First-principles data

Calculations on the breaking of the Y-O bond in a cluster model of Y2O3, Y(OH)F(H2O)-OY(OH)2(H2O), on reaction with F⁻ in the aqueous phase (extra explicit H2O: 3, etchant: 1 mol/L, path: alternative to lowest found, mechanism: metal binds incoming group first) with ωB97M-V/SMD//B3LYP-D4 (remark: this method missed its lab check; the metal has fewer neighbors than in many solids, so may react far more easily than its film; the metal may hold too few waters; ωB97M-V's barriers on metals are below measured ones; forms with a further bridge, which can be much lower, were left out) yield a Δ‡G at 25 °C (greatest increase from the reactants or any preceding local minimum) of 51.0 kJ/mol.
With DLPNO-CCSD(T)/CBS//B3LYP-D4 plus ωB97M-V/SMD solvation, we obtain for the aqueous reaction of water with the SiBN model cluster B(OH)2-NHSiH3 that breaks the B–N bond (competing associative path, not the lowest found, 3 extra explicit waters, pure water) (remark: this method missed its lab check) a Δ‡G at 25 °C (greatest increase from the reactants or any preceding local minimum) of 97.4 kJ/mol.
Calculations on H2F3⁻ attack on a Si(OSiH3)(OH)2-OSiH3 cluster representing SiO2 with Si–O bond rupture in aqueous medium (3 additional explicit water molecules, 1 M etchant, associative mechanism) with r2SCAN-D4/SMD//B3LYP-D4 (remark: this method missed its lab check) yield a Δ‡G at 25 °C (greatest increase from the reactants or any preceding local minimum) of 41.5 kJ/mol and a log10 of the Eyring rate constant per bond (s⁻¹) at 25 °C and 1 M etchant of 5.5.
With r2SCAN-D4/SMD//B3LYP-D4, we obtain for the aqueous cleavage of the Si-O bond of Si(OSiH3)2(OH)-OSiH3 (a cluster model of SiO2) by water (helped by acetic acid) (microsolvated by 3 extra waters, 1 mol/L etchant, associative route, not the most favorable path found) (remark: this method missed its lab check) a Δ‡G at 25 °C (greatest increase from the reactants or any preceding local minimum) of 75.8 kJ/mol.
With PBE0-D3(BJ)/SMD//B3LYP-D4, we obtain for the aqueous cleavage of the Si-N bond of Si(NH2)3-NHSiH3 (a cluster model of silicon nitride) by OH⁻ with N(CH3)4⁺ (3 further explicit waters, etchant at 1 mol/L, its parts already together, associative path) (remark: this method missed its lab check; ωB97M-V's Si-N barriers are far below those from measured etch rates) a Δ‡G at 25 °C (greatest increase from the reactants or any preceding local minimum) of 71.4 kJ/mol and a per-bond log10 TST rate (rate in s⁻¹) for 1 M preassociated etchant at T = 25 °C of 0.3.
With PBE0-D3(BJ)/SMD//B3LYP-D4, we obtain for the aqueous cleavage of the As-O bond of As(OH)2-OAs(OH)2 (a cluster model of the native oxide of a III-V compound of As) by OH⁻ (3 extra explicit H2O, [etchant] = 1 M, direct, adduct-free alternative to the lowest pathway found) (remark: this method missed its lab check) a Δ‡G at 25 °C (greatest increase from the reactants or any preceding local minimum) of 62.3 kJ/mol.
With ωB97M-V/C-PCM//B3LYP-D4, we obtain for the breaking of the Si–O bond by aqueous HF in a SiF3-OSi(NH2)3 cluster representing silicon oxynitride (microsolvated by 3 extra waters, 1 mol/L etchant, associative route, not the most favorable path found) (remark: this method missed its lab check) a Δ‡G at 25 °C (greatest increase from the reactants or any preceding local minimum) of 39.1 kJ/mol.
With r2SCAN-D4/SMD//B3LYP-D4, we obtain for the aqueous cleavage of the Si-O bond of Si(OH)F2-OSiH3 (a cluster model of SiO2) by HCl (3 further explicit waters, etchant at 1 mol/L, its parts already together, an alternative to the lowest path found, associative path) (remark: this method missed its lab check) a Δ‡G at 25 °C (greatest increase from the reactants or any preceding local minimum) of 90.9 kJ/mol.
Calculations on the Si-C bond-breaking step in wet etching of low-k SiCOH (modeled by the SiF3-CH3 cluster) by aqueous NH2O⁻ (3 additional explicit water molecules, 1 M etchant, associative mechanism) with PBE0-D3(BJ)/SMD//B3LYP-D4 (remark: this method missed its lab check) yield a Δ‡G at 25 °C (greatest increase from the reactants or any preceding local minimum) of 131.6 kJ/mol and a log10 of the Eyring rate constant per bond (s⁻¹) at 25 °C and 1 M etchant of -10.3.
With ωB97M-V/SMD//B3LYP-D4, we obtain for the wet-etch reaction in which liquid water breaks the Si-Si bond of silicon modeled as a SiH2(OH)-Si(SiH3)3 cluster (model with 3 extra explicit waters, reacting directly in pure water without forming an adduct) (remark: this method missed its lab check) a Δ‡G at 25 °C (greatest increase from the reactants or any preceding local minimum) of 71.5 kJ/mol and a log10 of the Eyring rate constant per bond (s⁻¹) in pure water at 25 °C of 0.3.
Calculations on H2F3⁻ attack on a Ge(SiH3)(OH)2-SiH3 cluster representing SiGe with Ge–Si bond rupture in aqueous medium (microsolvated by 3 extra waters, 1 mol/L etchant, associative route, not the most favorable path found) with LC-ωPBE-D3(BJ)/SMD//B3LYP-D4 (remark: this method missed its lab check; ωB97M-V's barriers for Ge and SiGe are far above those from measured etch rates) yield a Δ‡G at 25 °C (greatest increase from the reactants or any preceding local minimum) of 159.4 kJ/mol.
With ωB97M-V/SMD//B3LYP-D4, we obtain for the aqueous cleavage of the B-O bond of B(OH)2-OPO(OH)2 (a cluster model of borophosphosilicate glass) by HF with H3O⁺ (associative mechanism, 3 additional explicit waters, preformed etchant complex at 1 mol/L) (remark: this method missed its lab check) a Δ‡G at 25 °C (greatest increase from the reactants or any preceding local minimum) of 31.6 kJ/mol and a per-bond log10 TST rate (rate in s⁻¹) for 1 M preassociated etchant at T = 25 °C of 7.3.
With PBE0-D3(BJ)/SMD//B3LYP-D4, we obtain for the aqueous cleavage of the Si-O bond of Si(CH3)(OH)2-OSiH3 (a cluster model of a low-k organosilicate) by HF2⁻ with NH4⁺ (3 further explicit waters, etchant at 1 mol/L, its parts already together, associative path) (remark: this method missed its lab check) a Δ‡G at 25 °C (greatest increase from the reactants or any preceding local minimum) of 70.1 kJ/mol and a per-bond log10 TST rate (rate in s⁻¹) for 1 M preassociated etchant at T = 25 °C of 0.5.
With ωB97M-V/SMD//B3LYP-D4, we obtain for the Si-O bond-breaking step for hydridosilsesquioxane (cluster model SiH3-OSiH3) reacting with the HF/H3O⁺ pair in water (associative mechanism, not the lowest pathway located, 3 additional explicit waters, preformed etchant complex at 1 mol/L) (remark: this method missed its lab check; rough, as a constrained structure stands in for a saddle) a Δ‡G at 25 °C (greatest increase from the reactants or any preceding local minimum) of 61.1 kJ/mol.
Calculations on the aqueous Si(OH)2F-OSiH3 + NH3 reaction (Si–O cleavage, SiO2 cluster model) (3 additional explicit water molecules, 1 M etchant, associative mechanism) with ωB97M-V/C-PCM//B3LYP-D4 (remark: this method missed its lab check) yield a Δ‡G at 25 °C (greatest increase from the reactants or any preceding local minimum) of 101.1 kJ/mol and a log10 of the Eyring rate constant per bond (s⁻¹) at 25 °C and 1 M etchant of -4.9.
Calculations on aqueous-phase Si-C bond scission by acidic hydrolysis (H3O⁺) in the Si(OH)3-CH2SiH3 cluster model of SiC or SiCO (microsolvated by 6 additional H2O, c(etchant) = 1 mol/L, direct path without an adduct) with ωB97M-V/C-PCM//B3LYP-D4 (remark: this method missed its lab check; probably too high, as the hydronium must stay beside the bond) yield a Δ‡G at 25 °C (greatest increase from the reactants or any preceding local minimum) of 155.8 kJ/mol and a log10 of the Eyring rate constant per bond (s⁻¹) at 25 °C and 1 M etchant of -14.5.
With PBE0-D3(BJ)/SMD//B3LYP-D4, we obtain for the aqueous oxidation of the Si-Ge bond of Si(GeH3)(OH)2-GeH3 (a cluster model of SiGe) by peracetic acid (3 further explicit waters, etchant at 1 mol/L, multistep oxidation) (remark: this method missed its lab check; ωB97M-V's barriers for Ge and SiGe are far above those from measured etch rates) a Δ‡G at 25 °C (greatest increase from the reactants or any preceding local minimum) of 67.8 kJ/mol and a log10 of the Eyring rate constant per bond (s⁻¹) at 25 °C and 1 M etchant of 0.9.
With r2SCAN-D4/SMD//B3LYP-D4, we obtain for the aqueous cleavage of the Si-O bond of Si(OH)2-O in the ring Si(OH)2O(Si(OH)2O) (a cluster model of strained SiO2) by acid hydrolysis with H3O⁺ (microsolvated by 3 extra waters, 1 mol/L etchant, associative route, not the most favorable path found) (remark: this method missed its lab check; probably too high, as the hydronium must stay beside the bond) a Δ‡G at 25 °C (greatest increase from the reactants or any preceding local minimum) of 51.4 kJ/mol.
Calculations on aqueous Si–O cleavage in a borosilicate glass model (cluster Si(OH)3-OB(OH)3⁻, etchant HF) (microsolvated by 3 extra waters, 1 mol/L etchant, associative route, not the most favorable path found) with LC-ωPBE-D3(BJ)/SMD//B3LYP-D4 (remark: this method missed its lab check) yield a Δ‡G at 25 °C (greatest increase from the reactants or any preceding local minimum) of 64.0 kJ/mol.
With PBE0-D3(BJ)/SMD//B3LYP-D4, we obtain for the aqueous cleavage of the Ge-O bond of GeH2(GeH3)-OH (a cluster model of germanium) by HCl (3 further explicit waters, etchant at 1 mol/L, its parts already together, associative path) (remark: this method missed its lab check) a Δ‡G at 25 °C (greatest increase from the reactants or any preceding local minimum) of 24.7 kJ/mol and a per-bond log10 TST rate (rate in s⁻¹) for 1 M preassociated etchant at T = 25 °C of 8.5.
With LC-ωPBE-D3(BJ)/SMD//B3LYP-D4, we obtain for the aqueous oxidation of the Si-Si bond of SiH2(OH)-SiH2BH3⁻ (a cluster model of boron-doped silicon) by peracetic acid (3 extra explicit H2O, [etchant] = 1 M, multistep oxidation pathway) (remark: this method missed its lab check) a Δ‡G at 25 °C (greatest increase from the reactants or any preceding local minimum) of 112.4 kJ/mol and a log10 of the Eyring rate constant per bond (s⁻¹) at 25 °C and 1 M etchant of -6.9.
Calculations on SiH(SiH3)2-H + NH3 (Si-H cleavage in water, Si cluster model) (microsolvated by 3 additional H2O, c(etchant) = 1 mol/L, direct path without an adduct) with DLPNO-CCSD(T)/CBS//B3LYP-D4 plus ωB97M-V/SMD solvation (remark: this method missed its lab check; rough, as its top isn't a saddle) yield a Δ‡G at 25 °C (greatest increase from the reactants or any preceding local minimum) of 178.3 kJ/mol and a log10 of the Eyring rate constant per bond (s⁻¹) at 25 °C and 1 M etchant of -18.5.
With r2SCAN-D4/SMD//B3LYP-D4, we obtain for HF2⁻ attack on a GaF2(H2O)-OGa(OH)2(H2O) cluster representing Ga2O3 with Ga–O bond rupture in aqueous medium (microsolvated by 3 extra waters, 1 mol/L etchant, metal binds the entering ligand first) (remark: this method missed its lab check; the metal has fewer neighbors than in many solids, so may react far more easily than its film; the metal may hold too few waters; ωB97M-V's barriers on metals are below measured ones; forms with a further bridge, which can be much lower, were left out) a Δ‡G at 25 °C (greatest increase from the reactants or any preceding local minimum) of 31.3 kJ/mol and a log10 of the Eyring rate constant per bond (s⁻¹) at 25 °C and 1 M etchant of 7.3.
Calculations on the aqueous cleavage of the Si-N bond of SiCl(OH)2-NHSiH3 (a cluster model of nitride with leftover Cl) by H3PO4 (3 additional explicit water molecules, 1 M etchant, associative mechanism) with LC-ωPBE-D3(BJ)/SMD//B3LYP-D4 (remark: this method missed its lab check; ωB97M-V's Si-N barriers are far below those from measured etch rates) yield a Δ‡G at 25 °C (greatest increase from the reactants or any preceding local minimum) of 41.5 kJ/mol and a log10 of the Eyring rate constant per bond (s⁻¹) at 25 °C and 1 M etchant of 5.5.
Calculations on the hydrolysis of the Si–H bond of the silicon cluster model SiH(SiH3)2-H in water (associative pathway in pure water, 3 extra explicit H2O) with PBE0-D3(BJ)/SMD//B3LYP-D4 (remark: this method missed its lab check) yield a Δ‡G at 25 °C (greatest increase from the reactants or any preceding local minimum) of 118.0 kJ/mol and a log10 of the Eyring rate constant per bond (s⁻¹) in pure water at 25 °C of -7.9.
With r2SCAN-D4/SMD//B3LYP-D4, we obtain for the aqueous cleavage of the Si-O bond of Si(C(CH3)3)(OH)2-OSiH3 (a cluster model of a low-k film or a silane's monolayer) by OH⁻ (3 further explicit waters, etchant at 1 mol/L, associative path) (remark: this method missed its lab check) a Δ‡G at 25 °C (greatest increase from the reactants or any preceding local minimum) of 76.0 kJ/mol and a log10 of the Eyring rate constant per bond (s⁻¹) at 25 °C and 1 M etchant of -0.5.
Calculations on wet-chemical scission of the zirconium silicate model compound Si(OH)3–OZr(OH)3 at its Si–O linkage by F⁻ in aqueous medium (microsolvated by 3 extra waters, 1 mol/L etchant, associative route, not the most favorable path found) with PBE0-D3(BJ)/SMD//B3LYP-D4 (remark: this method missed its lab check; the metal has fewer neighbors than in many solids, so may react far more easily than its film; the metal may hold too few waters; forms with a further bridge, which can be much lower, were left out) yield a Δ‡G at 25 °C (greatest increase from the reactants or any preceding local minimum) of 68.8 kJ/mol.
With ωB97M-V/C-PCM//B3LYP-D4, we obtain for aqueous Si–O scission in a Si(OH)2F-OSi(OH)3 cluster used to model SiO2 (H2O as the attacking species, ethylenediamine as the promoter) (microsolvated by 3 extra waters, 1 mol/L etchant, associative route, not the most favorable path found) (remark: this method missed its lab check) a Δ‡G at 25 °C (greatest increase from the reactants or any preceding local minimum) of 31.1 kJ/mol.
Calculations on the aqueous cleavage of the Si-F bond of Si(OSiH3)(OH)2-F (a cluster model of fluorinated SiO2) by acid hydrolysis with H3O⁺ (3 further explicit waters, etchant at 1 mol/L, associative path) with r2SCAN-D4/SMD//B3LYP-D4 (remark: this method missed its lab check; probably too high, as the hydronium must stay beside the bond) yield a Δ‡G at 25 °C (greatest increase from the reactants or any preceding local minimum) of 92.9 kJ/mol and a log10 of the Eyring rate constant per bond (s⁻¹) at 25 °C and 1 M etchant of -3.5.
With ωB97M-V/SMD//B3LYP-D4, we obtain for the aqueous cleavage of the Zr-O bond of ZrF3-OZr(OH)3 (a cluster model of ZrO2) by H3PO4 (3 further explicit waters, etchant at 1 mol/L, a second alternative to the lowest path found, a path on which the metal first binds the new group) (remark: this method missed its lab check; the metal has fewer neighbors than in many solids, so may react far more easily than its film; the metal may hold too few waters; ωB97M-V's barriers on metals are below measured ones; forms with a further bridge, which can be much lower, were left out) a Δ‡G at 25 °C (greatest increase from the reactants or any preceding local minimum) of 67.1 kJ/mol.
With LC-ωPBE-D3(BJ)/SMD//B3LYP-D4, we obtain for the aqueous cleavage of the Si-O bond of Si(OH)3-OSiH3 (a cluster model of SiO2) by HF with H3O⁺ (3 further explicit waters, etchant at 1 mol/L, its parts already together, an alternative to the lowest path found, associative path) (remark: this method missed its lab check) a Δ‡G at 25 °C (greatest increase from the reactants or any preceding local minimum) of 68.8 kJ/mol.
Calculations on the attack of water on silicon (modeled by the Si(SiH3)3-H cluster), aided by HF(aq), with rupture of the Si–H bond (3 extra explicit H2O, [etchant] = 1 M, direct, adduct-free alternative to the lowest pathway found) with r2SCAN-D4/SMD//B3LYP-D4 (remark: this method missed its lab check) yield a Δ‡G at 25 °C (greatest increase from the reactants or any preceding local minimum) of 137.3 kJ/mol.